Q: What does r2SCAN give for Ti3CrCo2 (Cmmm, #65)?
A: The mean local plus induced spin moment per Cr atom is 1.03 μB and the mean local plus induced spin moment per Co atom is 1.16 μB.

Q: What does r2SCAN give for Ti3VCo2 (P4/mmm, #123)?
A: The mean local plus induced spin moment per V atom is 1.7 μB and the mean local plus induced spin moment per Co atom is 1.15 μB.

Task: estimate the r2SCAN result for V2Pt (Fmmm, #69) (remark: The state that began with all its spins parallel has moments of quite other sizes, and lies 0.67 meV per spin above this order in r2SCAN, which is far less than in the model. So its spins don't follow the model, and none of these values can be relied on).
Answer: mean local plus induced spin moment per V atom 0.82 μB

Task: estimate the r2SCAN result for NbFeNiGa (I-4m2) (remark: With all its spins parallel, the crystal lies 26 meV per spin above this order in r2SCAN, which is far more than in the model. So its spins don't follow the model, and none of these values can be relied on).
Answer: mean local plus induced spin moment per Fe atom 3.38 μB

Q: What does r2SCAN give for TiCoIn5 (P4/mmm, #123) (remark: The state that began with all its spins parallel has lost its moments, and lies 43 meV per spin above this order in r2SCAN, which is far less than parallel spins do in the model. So its spins don't follow the model, and none of these values can be relied on)?
A: The mean local plus induced spin moment per Co atom is 0.70 μB.

Q: What does r2SCAN give for NiRh3Ir3 (P63/m, #176)?
A: The mean local plus induced spin moment per Ni atom is 0.70 μB, the mean local plus induced spin moment per Rh atom is 0.23 μB and the mean local plus induced spin moment per Ir atom is 0.25 μB.

Q: What does r2SCAN give for Nb5Cr4Fe (P4/mmm)?
A: The mean local plus induced spin moment per Fe atom is 1.4 μB.

Q: What does r2SCAN give for Zr2Co2Si (Cmmm, #65)?
A: The mean local plus induced spin moment per Co atom is 0.56 μB.

Task: estimate the r2SCAN result for TaCoRuSn (F-43m, #216).
Answer: mean local plus induced spin moment per Co atom 1.86 μB and mean local plus induced spin moment per Ru atom 0.31 μB

Q: What does r2SCAN give for Hf6FeTe2 (P-62m)?
A: The mean local plus induced spin moment per Fe atom is 0.65 μB.

Q: What does r2SCAN give for ScZrFeNi (P4mm)?
A: The mean local plus induced spin moment per Fe atom is 0.81 μB.

Q: What does r2SCAN give for ScHfFe2 (Fm-3m, #225) (remark: With all its spins parallel, the crystal lies 12 meV per spin above this order in r2SCAN, which is far more than in the model. So its spins don't follow the model, and none of these values can be relied on)?
A: The mean local plus induced spin moment per Fe atom is 1.1 μB.

Task: estimate the r2SCAN result for Ti4CrMn5 (P4/mmm).
Answer: mean local plus induced spin moment per Cr atom 2.88 μB

Task: estimate the r2SCAN result for Ti2Mn3Ge (P63/mmc).
Answer: mean local plus induced spin moment per Mn atom 2.24 μB

Task: estimate the r2SCAN result for Hf3Co2NiGa3 (P-62m).
Answer: mean local plus induced spin moment per Co atom 0.50 μB

Q: What does r2SCAN give for CuSeF (C2/m, #12)?
A: The mean local plus induced spin moment per Cu atom is 0.34 μB.

Task: estimate the r2SCAN result for CoRh5S8 (F-43m, #216).
Answer: mean local plus induced spin moment per Co atom 2.09 μB

Task: estimate the r2SCAN result for Zr3Co2PtAl3 (P-62m, #189).
Answer: mean local plus induced spin moment per Co atom 0.61 μB

Task: estimate the r2SCAN result for ScNi2B2 (I4/mmm, #139).
Answer: mean local plus induced spin moment per Ni atom 0.18 μB

Q: What does r2SCAN give for LaMgCo (Cmcm, #63)?
A: The mean local plus induced spin moment per Co atom is 0.88 μB.

Task: estimate the r2SCAN result for NiRhIr2 (Pmm2, #25).
Answer: mean local plus induced spin moment per Ni atom 0.65 μB

Q: What does r2SCAN give for CaNbVIr2 (I-4m2)?
A: The mean local plus induced spin moment per V atom is 0.24 μB.

Q: What does r2SCAN give for Ni2GeSe3 (Imm2)?
A: The mean local plus induced spin moment per Ni atom is 0.49 μB.

Q: What does r2SCAN give for YScRu4 (F-43m, #216)?
A: The mean local plus induced spin moment per Ru atom is 0.16 μB.

Q: What does r2SCAN give for Ti5Mn2Ga (I4/mmm)?
A: The mean local plus induced spin moment per Mn atom is 0.68 μB.

Q: What does r2SCAN give for LaNiO3 (I4/mcm)?
A: The mean local plus induced spin moment per Ni atom is 1 μB.